Calculated properties

compound  symmetry  system  theory  remark  result
ZnCdSe2  I-42d  Sb atom occupying a Se lattice site, 1 in 16  r2SCAN meta-GGA  -  substitution energy 2.48 eV
La3NOS2  C2/m  -  GW (G0W0@r²SCAN)  -  computed widest gap near the Fermi level 2.979 eV; computed gap between filled and empty levels 2.979 eV
Cu2SrGeSe4  Ama2  Bi atom occupying a Ge lattice site, 1 in 4  optB88-vdW  -  computed widest gap near the Fermi level 0.597 eV; computed gap between filled and empty levels 0.000 eV
OsTe2  Pnnm  (010) surface, 9.6 Å film  N12  -  surface energy 1.09 J/m2
(001)-oriented In2IrCa surface  Cmcm  8.0 Å film  HSE06 hybrid DFT  doubtful: it includes the strain energy of another functional's geometry  surface energy 1.01 J/m2
CoTaZrSi2  I-4m2  -  DFT (PBEsol)  -  net moment 0.31 μB/atom
Pt5Se7Te3  P1  P atom occupying a Te lattice site (site 3 of 3), 1 in 6  r²SCAN+D3(BJ)  -  lattice constant a 3.815 Å; lattice constant b 6.385 Å; lattice constant c 14.17 Å; mean distance from the doped site to its 3 nearest neighbours 2.393 Å; change in volume per atom -1.800 %
Zn2CuPdBa4  P-6m2  Li atom occupying a Zn lattice site (next to 3 Pd), 1 in 8  DFT (PBEsol)  -  substitution energy 0.44 eV